* Zn2CdS2Te (No. 156), P_S (site 1 of 4), 1 in every 12 substituted: DFT-PBEsol lattice constant a 4.011 Å, lattice constant c 20.23 Å, mean distance from the doped site to its 4 nearest neighbours 2.405 Å, change in volume per atom -0.752 %
* AlCuTi (No. 156), (11-20) slab, 4.2 Å thick film: DFT (LDA) work function 3.91 eV
* GaAl2P2As (No. 156), (11-20) slab, 3.9 Å thick film: optB88-vdW ionization potential 5.99 eV
* VLaGe3 (No. 194), Ba_La, 1 in every 6 substituted: DFT (LDA) density of states within about 0.4 eV of the Fermi level 0.476 states/eV per atom